DFT results

Within r2SCAN shifted to the HSE06 gap, SrRuO₃ (monostrontium ruthenate) in Cmcm, #63 is found to have a refractive index at 589 nm for light polarized along a of 3.00, a refractive index along the b axis at 589 nm of 2.35 and a refractive index at 589 nm for light polarized along c of 3.45. BaMgCdBr6 in P-31c was studied in r2SCAN+rVV10, where its mean net atomic charge of Ba from Bader analysis equals 1.60 e, its mean net atomic charge of Mg from Bader analysis equals 1.72 e, its mean net atomic charge of Cd from Bader analysis equals 1.11 e and its mean net atomic charge of Br from Bader analysis equals -0.74 e. MgMnP in Pnma was studied in r2SCAN meta-GGA, where its product of resistivity and electron mean free path along the least favourable axis equals 45.9 ×10⁻¹⁶ Ω m². Within r2SCAN+rVV10, InCdSrBr₅ in C2/c, #15 is found to have a mean net atomic charge of Sr from Bader analysis of 1.59 e, a mean net atomic charge of Cd from Bader analysis of 1.04 e, a mean net atomic charge of In from Bader analysis of 0.77 e and a mean net atomic charge of Br from Bader analysis of -0.68 e.